Calculated properties

| Crystal | Symmetry | Case | Theory | Remark | Result |
|---|---|---|---|---|---|
| orthorhombic NbPt3 | Pmmn | crystal structure from r2SCAN, cell edges a, c, b in order of increasing length | DFT (PBEsol) | - | (ρ₀λ)_a, constant mean free path 12.5 ×10⁻¹⁶ Ω m²; b-axis ρ₀λ figure of merit in the constant-mean-free-path approximation 11.8 ×10⁻¹⁶ Ω m²; product of bulk resistivity and electron mean free path for current along c, with constant mean free path 25.7 ×10⁻¹⁶ Ω m²; ρ0λ from the directionally averaged conductivity in the constant-mean-free-path approximation 14.7 ×10⁻¹⁶ Ω m² |
| orthorhombic Ba2BiSb2 | Immm | r²SCAN geometry, a < b < c setting | r2SCAN meta-GGA | without dispersion, so weakly bound layers or chains may lie too far apart | (ρ₀λ)_a, constant mean free path 35.9 ×10⁻¹⁶ Ω m²; b-axis ρ₀λ figure of merit in the constant-mean-free-path approximation 12.9 ×10⁻¹⁶ Ω m²; product of bulk resistivity and electron mean free path for current along c, with constant mean free path 258 ×10⁻¹⁶ Ω m²; ρ0λ from the directionally averaged conductivity in the constant-mean-free-path approximation 27.5 ×10⁻¹⁶ Ω m² |
| CaNi12B6 | R-3m | r2SCAN structure | r2SCAN meta-GGA | - | (ρ₀λ)_a, constant mean free path 14.5 ×10⁻¹⁶ Ω m²; product of bulk resistivity and electron mean free path for current along c, with constant mean free path 13.6 ×10⁻¹⁶ Ω m²; ρ0λ from the directionally averaged conductivity in the constant-mean-free-path approximation 14.2 ×10⁻¹⁶ Ω m² |
| Heusler LaAg2In | - | r2SCAN-relaxed structure | LAK | the lattice has imaginary phonons at 295 K in one or more functionals | product of bulk resistivity and electron mean free path, ρ₀λ, for constant mean free path 20.6 ×10⁻¹⁶ Ω m² |
| orthorhombic TaNiGe | Pnma | DFT-r2SCAN optimised structure, b0 < a0 < c0 | HSE06 hybrid DFT | - | (ρ₀λ)_a, constant mean free path 14.3 ×10⁻¹⁶ Ω m²; b-axis ρ₀λ figure of merit in the constant-mean-free-path approximation 23.2 ×10⁻¹⁶ Ω m²; product of bulk resistivity and electron mean free path for current along c, with constant mean free path 26.4 ×10⁻¹⁶ Ω m²; ρ0λ from the directionally averaged conductivity in the constant-mean-free-path approximation 19.9 ×10⁻¹⁶ Ω m² |
| body-centered cubic thallium | - | r2SCAN-relaxed structure | DFT (PBEsol) | the lattice has imaginary phonons at 295 K in one or more functionals | product of bulk resistivity and electron mean free path, ρ₀λ, for constant mean free path 9.59 ×10⁻¹⁶ Ω m² |
| orthorhombic La3Ru8B6 | Fmmm | r²SCAN geometry, a < b < c setting | LAK | - | (ρ₀λ)_a, constant mean free path 11.5 ×10⁻¹⁶ Ω m²; b-axis ρ₀λ figure of merit in the constant-mean-free-path approximation 20.1 ×10⁻¹⁶ Ω m²; product of bulk resistivity and electron mean free path for current along c, with constant mean free path 19.7 ×10⁻¹⁶ Ω m²; ρ0λ from the directionally averaged conductivity in the constant-mean-free-path approximation 16.0 ×10⁻¹⁶ Ω m² |
| tetragonal La3V2N6 | I4/mmm | r2SCAN-relaxed structure | r2SCAN meta-GGA | - | (ρ₀λ)_a, constant mean free path 22.0 ×10⁻¹⁶ Ω m²; product of bulk resistivity and electron mean free path for current along c, with constant mean free path 213 ×10⁻¹⁶ Ω m²; ρ0λ from the directionally averaged conductivity in the constant-mean-free-path approximation 31.4 ×10⁻¹⁶ Ω m² |